First-principles data

Formula; Symmetry; System; Functional; Remark; Result
a shorted capacitor of polar (Pca21) Hf0.5Zr0.5O2 (001) between Ti-ended TiN(111) electrodes; -; 8 cation planes thick, ordered alloy, rock-salt TiN strained to fit the film, abrupt single-domain model, polarization counted from cubic fluorite, with V in place of all the outermost cations and 1/2 O added for each outermost cation at its top interface, polarized toward the top interface; RPBE on r2SCAN+rVV10 geometries; "not checked against measurements; sensitive to spin; the reference film became distorted at an interface"; shift of the top interface's electron barrier from the stoichiometric interface's 1.41 eV
FeCl2(10-14); -; reaction Fe* + 2 Cl* + NH3(g) → Fe vacancy + FeCl2(NH3)(g) at a top Fe atom (originally bonded to 5 Cl), 1.50 nm² cell; r2SCAN+rVV10; "not checked against measurements; includes a rearrangement of the surface; the vacancy's form may be peculiar to r2SCAN+rVV10"; overall reaction energy per atom removed 1.10 eV
(0001)-oriented 4H-SiC in which every outermost silicon atom carries one hydrogen atom; -; etch step (*C)3Si• + HCl(g) → (*C)3SiCl + H(g) (the dangling bond taking Cl from HCl), 0.98 nm² supercell; HSE06-D3(BJ)//r2SCAN+rVV10 with a CCSD(T) cluster correction; "not checked against measurements; on the hexagonally stacked one of this polytype's two terraces"; "adsorption energy before reaction (negative if bound) -0.13 eV; reaction energy (from the separated reactants to the separated products) -0.42 eV; reaction energy (from the separated reactants to the adsorbed products, before desorption) -0.43 eV; desorption energy of the gaseous product 0.00 eV"
SiCl2F adsorbed on the Co/Si termination of CoSi2(110); -; -; RPBE//rev-vdW-DF2; the same calculation in rev-vdW-DF2 missed its lab check; formation energy (against HF(g), SiH4(g), HCl(g) and H2(g)) -2.75 eV
La3Rh4Ge4; Immm; r2SCAN structure, axes a < b < c; PBEsol + Boltzmann transport with a constant mean free path; not checked against measurements; "transverse orbital magnetoresistance Δρ/ρ (averaged over three axes, with field times mean free path at 100 T nm) 2.2 %; transverse orbital magnetoresistance Δρ/ρ (averaged over three axes, with field times mean free path at 1000 T nm) 60 %; longitudinal orbital magnetoresistance Δρ/ρ (averaged over three axes, with field times mean free path at 100 T nm) 0.55 %; longitudinal orbital magnetoresistance Δρ/ρ (averaged over three axes, with field times mean free path at 1000 T nm) 11 %"
supported Rh_6 cluster on bare m-WO3(001); -; without surface reaction; r2SCAN+rVV10; "this method missed its lab check; may include a change of the surface itself; the flat form isn't level"; energy of the heaped or upright form less the flat-lying form -2.31 eV
gaseous LaCl2(SMe); -; name: dichloro(methanethiolato)lanthanum; G0W0@ωB97X-D3(BJ)//ωB97X-D3(BJ); not checked against measurements; "binding energy of occupied level 7 (counted from the highest, with levels of like energy grouped) 12.8 eV; binding energy of occupied level 8 (counted from the highest, with levels of like energy grouped) 15.4 eV; binding energy of occupied level 9 (counted from the highest, with levels of like energy grouped) 19.8 eV; binding energy of occupied level 10 (counted from the highest, with levels of like energy grouped) 23.1 eV; binding energy of occupied level 11 (counted from the highest, with levels of like energy grouped) 23.6 eV; binding energy of occupied level 12 (counted from the highest, with levels of like energy grouped) 24.1 eV"
a-InGaZnO4 cooled at a rate of 3 × 10¹² K/s; -; "O atom (bonded to 1 In, 1 Ga and 2 Zn; to 2 In, 1 Ga and 1 Zn without the defect; 3.65 Å from the defect) at an O vacancy (charge +2; the missing O was bonded to 2 In and 1 Ga; nearest metals In at 2.0 Å, Ga at 2.1 Å, Ga at 2.5 Å, In at 2.7 Å and Ga at 3.3 Å)"; DFT-r2SCAN; "not checked against measurements; a learned potential made the glass; without the cell's charged background, about 0.2 eV higher per unit of positive charge; with the core hole its sign may differ"; "initial-state O 1s binding-energy shift (relative to its element's mean in the defect-free film) 0.09 eV; initial-state O 1s binding-energy shift (relative to the same atom without the defect) -0.07 eV"
reaction HfH(cyclo[CCHCHCHCH])(NH)Cl* → Hf(cyclo[CCHCHCHCH])(NH)Cl* + H* on Hf/N-terminated HfN(100); -; -; harmonic transition-state theory on optB88-vdW//rev-vdW-DF2; the same calculation in rev-vdW-DF2 missed its lab check on barriers; "log10 of the forward rate constant in s⁻¹ (200 °C) 5.0; log10 of the forward rate constant in s⁻¹ (300 °C) 6.3; log10 of the forward rate constant in s⁻¹ (400 °C) 7.2; log10 of the backward rate constant in s⁻¹ (300 °C, per site at unit coverages) 9.8"
[Ru(C3H4N2)(H2O)5]^2+ + C3H4N2 <=> [Ru(C3H4N2)2(H2O)4]^2+ + H2O (aqueous); -; ligand, in any protonation state: imidazole; PBE0-D3(BJ)/SMD//B3LYP-D4 with 12 explicit outer waters; "the same calculation in ωB97M-V/SMD missed its lab check; the method's mean absolute error on like measurements is 3.3 log units"; log10 of the binding constant at 25 °C 8.5
zinc-blende ZnS; F-43m; interstitial Ru; DFT-HSE06; "a lower state may be missing; this method missed its lab check on levels"; emission width at 300 K (electron capture at charge +2) 0.43 eV
gaseous TaH2F; -; name: fluorodihydridotantalum; binary-encounter-Bethe (BEB) theory on Hartree-Fock orbitals with an ωB97M-V threshold; not checked against measurements; "electron-impact ionization rate coefficient (Maxwellian electrons, kT = 2 eV) 3.3e-16 m³/s; electron-impact ionization rate coefficient (Maxwellian electrons, kT = 3 eV) 2.2e-15 m³/s"
hydroxylated m-ZrO2(-111) slab with 4.5 bridge-bonded OH per nm² of surface; -; "surface O atom (bonded to 3 Zr, and to Zr of the adsorbate; 0.8 Å below the adsorbate-free surface's top heavy atom) beside intact adsorbed Zr(NEtMe)4, adsorbed at a surface density of 0.75 × 10¹⁴ per cm²"; r2SCAN on r2SCAN+rVV10 geometries; a bond of the surface opens; "Bader charge of O (ground state) -1.36 e; Bader charge of O (with the core hole, counting its charge) -0.84 e"
gas-phase abstraction Pt(CH3)2(cod) + F → Pt(cyclo[CH2CH2CHCHCH2CHCHCH])(CH3)2 + HF; -; cod: 1,5-cyclooctadiene; collision theory for hard spheres 5 Å across; "not checked against measurements; no saddle was found, and the real rate may be far lower; one step's saddle wasn't found in DFT"; "log10 of an upper bound on the rate constant in cm³ molecule⁻¹ s⁻¹ (100 °C, high-pressure limit) -9.3; log10 of an upper bound on the rate constant in cm³ molecule⁻¹ s⁻¹ (200 °C, high-pressure limit) -9.2; log10 of an upper bound on the rate constant in cm³ molecule⁻¹ s⁻¹ (300 °C, high-pressure limit) -9.2; log10 of an upper bound on the rate constant in cm³ molecule⁻¹ s⁻¹ (400 °C, high-pressure limit) -9.2"
ferroelectric Pca2_1 HfO2(001) film sandwiched between Ti-terminated TiN(111) electrodes under short-circuit conditions; -; 8 cation planes thick, rock-salt TiN strained to fit the film, abrupt single-domain model, polarization counted from cubic fluorite, with 1/2 F added for each outermost cation at its top interface, polarized toward the top interface; PBEsol on r2SCAN+rVV10 geometries; not checked against measurements; out-of-plane electric field in the film (negative if it opposes the polarization) -1.3 MV/cm
C interstitial defect in the vicinity of the nitrided SiO2/4H-SiC{0001} polar-face interface; -; 5.9 Å into the 4H-SiC from interface 1, the Si face, (0001), of 4H-SiC against nitrided SiO2, bonded to 1 C + 2 Si at charge +2, bonded to 1 C + 3 Si at charge -2; TASK; "one site in one model; shallow levels aren't counted; its rebonding leaves an atom further out short of a bond"; "stable charge with the Fermi level at the VBM of 4H-SiC 2 e; stable charge with the Fermi level at the CBM of 4H-SiC -2 e"